Computed values

r²SCAN run on cobalt germanide (Co₇Ge) (space group Cmcm, #63) finished: net spin moment = 1.59 μ_B/atom
HSE run on zirconium molybdenum oxide (ZrMoO₅) (space group C2/c, #15) finished: theoretical VBM–CBM gap = 3.58 eV
r2SCAN+rVV10 run on TiTaBi2 (space group P21/m) finished: theoretical density = 11.81 g/cm3, energy above the convex hull of competing phases = 196 meV per atom, cohesive energy (E_coh) = 4.55 eV/atom, total DOS at the Fermi energy = 0.48 per eV per atom
GGA-PBEsol run on BN (boron nitride) (space group F4̄3m, #216) finished: shear modulus of elasticity = 388 GPa, Young's modulus = 872 GPa [measured: shear modulus 409 GPa (cubic, isotropic average), Young's modulus 890 GPa (cubic, polycrystal, sintered single-phase compact)]
r²SCAN run on KSrAs (space group P4/nmm) finished: E_f = -0.96 eV/atom
r²SCAN run on Li5MgNi2ScIrO10 (space group C2) finished: maximum atomic magnetic moment μ_max = 1.47 μB, saturation magnetic polarisation Js = 0.00 T, FM stabilisation energy against the most favourable competing order = -102 meV per magnetic atom
r²SCAN run on lithium vanadium molybdenum nitride (Li₄V₃Mo₅N₁₂) (space group P321, #150) finished: volume = 9.1 Å^3/atom
diffusion Monte Carlo on cohesion (with LDA's fixed nodes) run on Cs₉(CN)₂I₇ (space group C2/m, #12) finished: E_coh (DMC) = 3.51 eV/atom